Calculated properties

At the PBE level, Al2LaGe2 [I4/mmm, No. 139] shows a net magnetic moment μ of 0.00 μ_B/atom.